Simulation summary

Calculations on ScO2 (scandium dioxide) (C2/m) (+1.2% (001) biaxial strain) with r²SCAN+D3(BJ) yield an effective mass of electrons of 1.61 m0.

With HSE12s, we obtain for CGaV2 (R-3m) a theoretical VBM–CBM gap of 0.0 eV.

With DFT (PBEsol), we obtain for RhCo3 (P-6m2) a D(E) averaged from about 0.2 eV below to about 0.2 eV above EF of 1.120 states/eV per atom, an average electron speed at the Fermi level of 2.903 10⁵ m/s, an electron spin polarization in an energy window around EF of -22.52 % and a largest local spin magnetic moment μ_spin of 1.723 Bohr magnetons.

With DFT (PBEsol), we obtain for Ni2Co7 (Immm) (on the lattice of Ni2Cu7) a theoretical VBM–CBM gap of 0.0 eV.